Computed values

1. solid C8H18Cl2N2Sb2 (SMILES CC(C)(C)[N]1[Sb]2([Cl])=[Sb]1([Cl])[N]2C(C)(C)C), molecular crystal, space group P21/c, 12 formula units per primitive cell: PBE0-D4//rev-vdW-DF2 (remark: the same calculation in rev-vdW-DF2 missed its lab check on differences between like compounds; the crystal's bond lengths may be wrong, to judge by measurements; the molecule's bonding changes as it leaves the crystal; the crystal's structure is less sure, from a coarse mesh) electronic sublimation energy (no vibrational corrections) 99.9 kJ/mol, enthalpy of sublimation at 298 K, estimated as the static sublimation energy minus 2RT 94.9 kJ/mol, D4 dispersion correction to the static sublimation energy 119.6 kJ/mol
2. solid Zr(C11H20N3)(iPr-guan)(NMe2)2 (C11H20N3 has SMILES CC(C)(C)n1ccn(C(C)(C)C)c1=[N-]), molecular crystal, space group P212121, 4 formula units per primitive cell, hypothetical crystal structure derived from that of the Ti analogue: PBE0-D4//rev-vdW-DF2 (remark: the same calculation in rev-vdW-DF2 missed its lab check on differences between like compounds) electronic sublimation energy (no vibrational corrections) 119.3 kJ/mol, enthalpy of sublimation at 298 K, estimated as the static sublimation energy minus 2RT 114.4 kJ/mol, D4 dispersion correction to the static sublimation energy 142.6 kJ/mol
3. solid Hg(C12H28NP2Se2)2 (C12H28NP2Se2 has SMILES CC(C)P(=[Se])(N=P([Se-])(C(C)C)C(C)C)C(C)C), P-1 molecular crystal with 2 formula units in the primitive unit cell: PBE0-D4//rev-vdW-DF2 (remark: the same calculation in rev-vdW-DF2 missed its lab check on differences between like compounds) electronic sublimation energy (no vibrational corrections) 191.6 kJ/mol, enthalpy of sublimation at 298 K, estimated as the static sublimation energy minus 2RT 186.7 kJ/mol, D4 dispersion correction to the static sublimation energy 206.7 kJ/mol
4. solid Os(C10H22N2)O2 (C10H22N2 has SMILES CC(C)(C)[N-]CC[N-]C(C)(C)C), molecular crystal, space group Pbcn, 4 formula units per primitive cell: rev-vdW-DF2 (remark: this method missed its lab check on differences between like compounds; this functional's sublimation energies depend on the pseudopotentials) electronic sublimation energy (no vibrational corrections) 119.8 kJ/mol, molar sublimation enthalpy Δ_subH_m(298 K) 115.0 kJ/mol, rigid-molecule static sublimation energy (in-crystal molecular geometry) 123.8 kJ/mol, energy of the gas-phase optimised molecule relative to the isolated molecule in its crystal conformation -4.0 kJ/mol